| Crystal | Symmetry | Case | Method | Remark | Result |
|---|---|---|---|---|---|
| [Ce(C2H4NO2)(H2O)7]2+ in water | - | tricapped trigonal prismatic, doublet, ligand bound by 2 carboxyl O; ligand, in any protonation state: glycinate | B3LYP-D4/C-PCM with no outer waters | - | bond distance d(O–H) for the H with the most positive atomic charge 0.970 Å; vibrational zero-point energy 615.0 kJ mol⁻¹; Ce coordination number 9 |
| MgO (rock salt) | - | (111) film clamped to the lattice of NbN, space group R-3m, pseudocubic axes a ≤ b ≤ c, single domain at 0 K and fixed strain | PBEsol | not checked against measurements; r2SCAN+rVV10 misses the rise in permittivity seen in real (Be,Mg)O films | smallest principal value of the zero-frequency dielectric tensor 12.5; median eigenvalue of the static permittivity tensor ε_s 13.0; max. principal static k-value 13.0 |
| InGaZnO4 in the amorphous state | - | O atom (bonded to 1 In, 1 Ga and 1 Zn; 3.02 Å from the defect) at interstitial H (charge +1; as a hydroxyl; nearest metals Ga at 2.5 Å, In at 2.6 Å, In at 2.8 Å, Zn at 2.8 Å and Ga at 2.8 Å) | r2SCAN | such values missed their lab check; a learned potential made the glass | ¹⁷O quadrupole coupling C_Q (eQV_zz/h) 4.33 MHz; quadrupolar asymmetry 0.10 |
| gas-phase unimolecular decomposition of the SiH2(OH)2 cation to the SiH2(OH) cation and neutral OH | - | - | ωB97M-V//ωB97X-D3(BJ) | not checked against measurements | ΔE of dissociation at 0 K 2.23 eV |
| a-SiO2 (4.1 OH/nm²) | - | Si atom (in Cl4HOSi2; bonded to O, Cl and Si, and to O of the surface) of the adsorbed product of the step O-Si(SiCl3)Cl2* + H2O → O-Si(SiCl3)Cl(OH)* + HCl (earlier: Si2Cl6 binds at O-H and loses Cl as HCl; SiCl3 = trichlorosilyl), θ = 0.69 nm⁻² | r²SCAN+rVV10 | one small patch, and a learned potential made the glass; the surface is metastable, as it has a lower form; the product may have lower forms | Si–O bond length 1.61 Å; Si–Cl bond length 2.04 Å; d(Si–Si) 2.33 Å; adsorbate–substrate bond distance d(Si–O) 1.63 Å; vertical position with respect to the top non-H surface atom prior to adsorption 1.0 Å |
| amorphous In-Ga-Zn oxide (In:Ga:Zn = 2:1:3) | - | O atom (bonded to 2 In, 1 Ga and 1 Zn; 3.12 Å from the defect) at interstitial H (charge +1; as a hydroxyl; nearest metals Ga at 2.4 Å, In at 2.6 Å, In at 2.7 Å, In at 2.8 Å and In at 3.1 Å) | r2SCAN | not checked against measurements; a learned potential made the glass; without the cell's charged background, about 0.2 eV higher per unit of positive charge; with the core hole its sign may differ | O 1s XPS binding energy shift (initial-state approximation) referenced to the mean of all O sites in the defect-free film 0.66 eV; defect-induced initial-state shift in the O 1s binding energy of the same atom 0.18 eV |
| monoclinic HfO2 | - | N_i-N_i associate, charge +1, spin 1/2, about C1 symmetry, nucleus: Hf with 7 O at 2.05 to 2.36 Å and 1 N at 2.31 Å, 3.35 Å from the atom with the most spin | HSE06 | this charge is never the stable one; the isotropic part lacks core polarization | principal component of A(¹⁷⁷Hf) with the smallest absolute value 10.6 MHz; ¹⁷⁷Hf HFC principal value A_ii (second largest in magnitude) 10.7 MHz; principal component of A(¹⁷⁷Hf) with the largest absolute value 14.4 MHz |
| c-Si | - | point defect Mn_i, charge +2, spin 5/2, about Td symmetry, nucleus: Si with 4 Si at 2.36 to 2.43 Å and 1 Mn at 2.77 Å, 2.77 Å from the atom with the most spin, mean of 6 alike | HSE06 | - | spin-up minus spin-down electron count in the atom's Voronoi cell 0.038 electrons; PAW-sphere s spin population of the atom 0.002 electrons; l = 1 component of the spin population in the atom's PAW sphere 0.013 electrons; atomic d spin population ρ_d (PAW sphere) 0.002 electrons |
| alpha-Ga2O3 | R-3c | Ta on Ga's site, charge +2, no free-carrier scattering, averaged over directions | PBEsol (partly with r²SCAN force constants) + T-matrix and Boltzmann transport | the same calculation in r2SCAN missed its lab check on dopants that give free carriers; the defect's scattering is probably a little low | lattice contribution to the thermal conductivity at 300 K with 1 × 10¹⁷ defects per cm³ 15.2 W/m-K; κ_lat(300 K) at a defect concentration of 1×10¹⁸ cm⁻³ 15.2 W/m-K; lattice thermal conductivity κ_l (300 K, 1e19 defects/cm³) 14.8 W/m-K; phonon thermal conductivity at 300 K and a defect density of 1 × 10²⁰ cm⁻³ 12.3 W/m-K; phonon thermal conductivity at 300 K and a defect density of 1 × 10²¹ cm⁻³ 7.00 W/m-K |
| wurtzite AlN co-doped with Mg (4.17% of cation sites) and Zr (4.17% of cation sites) | - | 0 GPa, Al44Mg2Zr2N48 quasirandom supercell, single configuration | r2SCAN | not checked against measurements | unit-cell parameter a 3.141 Å; c-axis length 5.000 Å |
| amorphous ZrO2 capacitor with TiN(001) electrodes | - | Zr atom (bonded to 5 O at 1.98 to 2.29 Å and 1 N at 2.26 Å; 2.3 Å into the amorphous ZrO2 from the electrode's outer plane) in a stack | r²SCAN ΔSCF | atoms' shifts narrowly missed their lab check; one small model of the interface; the stack has a lower, rebuilt form; a final state screened by an electron from the metal, up to 1 eV under the poorly screened one; the oxide's binding energies are probably too high | Zr 3d binding-energy shift from gaseous ZrF4 (Fermi-level reference for the solid, vacuum-level reference for the gas) -9.45 eV |
| 6-cation-layer free-standing (001) slab of C2/m θ-Al2O3 | - | 2×1 slab with H2O adsorbed on both sides, 5 per 34 Å² on each, indexed to a 11.8 × 2.9 × 5.6 Å cell | one-shot HSE06 on r²SCAN+rVV10 orbitals and geometries | the same calculation in r2SCAN+rVV10 missed its lab check | surface energy σ (mean of both faces, relative to the crystal and free H2O at 0 K) -0.91 J/m2; [E(slab + n H2O) − E(bare slab) − n E(H2O)]/n -1.392 eV |
| Co(0001): SiH3OC(CH3)(CHC(CH3)(O))* -> SiH2OC(CH3)(CHC(CH3)(O))* + H* | - | - | rev-vdW-DF2 | this method missed its lab check; a lower, chelated state may have been missed; the path may rise further; it probably has a faster way to split; only an estimate, as no saddle converged; further bonds break past the saddle | E_a from the adsorbed reactant 0.26 eV |
| polar dissociation of an isolated Mo(C4H6)(CO) molecule to Mo(C4H6)⁻ and CO⁺ by electron impact | - | ligand: butadiene | ωB97M-V//ωB97X-D3(BJ) | not checked against measurements; a ground state's spin is unsure | thermochemical onset at 0 K 15.56 eV |
| clean Ru(0001) | - | reaction Ti(NMe2)4 → C8H23N4Ti* + H* (by C-H scission; Ti(NMe2)4 = tetrakis(dimethylamido)titanium) at a full inhibitor layer of butanethiol (bound by BuSH → C4H9S* + ½ H2; 5.7 per nm²), surface cell area 1.57 nm² | rev-vdW-DF2//r²SCAN+rVV10 | not checked against measurements; a surface atom is drawn up, over an unknown barrier; from a constrained structure, not a true saddle | transition-state energy relative to the separated reactants 4.86 eV; activation energy E_a referenced to the adsorbed state 5.38 eV; ΔE_TS = E_TS(with inhibitor) − E_TS(without inhibitor), best site on each surface 7.50 eV |
| HfSiO4 | I41/amd | P on Si's site next to interstitial H, in its lowest form at each charge | HSE06 | not checked against measurements | lowest principal elastic dipole moment at charge -2 and E_F = E_v (positive sign: defect expands the lattice) 3.4 eV; intermediate principal component of the defect elastic dipole in charge state -2, Fermi energy at the valence-band maximum, positive for a defect that expands the host 9.3 eV; elastic dipole tensor, max. principal value (q = -2, E_F at VBM, > 0 for expansion) 25.1 eV |